Calculated properties

compound  system  functional  remark  quadrupole coupling C_Q of ¹⁷O [MHz]  field-gradient asymmetry η
amorphous InGaZnO4 of low density (5.24 g/cm³)  O atom (bonded to 1 In, 1 Ga and 1 Zn; 3.42 Å from the defect) at an O vacancy holding one H (charge +1; as H on metal; the missing O was bonded to 2 Ga and 1 Zn; nearest metals Ga at 1.8 Å, Ga at 1.9 Å, Zn at 2.6 Å, Zn at 3.0 Å and Zn at 3.2 Å)  DFT (r2SCAN)  such values missed their lab check; a learned potential made the glass  5.31  0.65
amorphous In-Ga-Zn-O (In:Ga:Zn = 1:3:2)  O atom (bonded to 2 Ga and 1 Zn; 2.74 Å from the defect) at an O vacancy (charge 0; the missing O was bonded to 3 In and 1 Ga; nearest metals Ga at 1.7 Å, In at 2.2 Å, In at 2.5 Å, In at 2.6 Å and Zn at 3.1 Å)  DFT (r2SCAN)  such values missed their lab check; a learned potential made the glass  3.99  0.53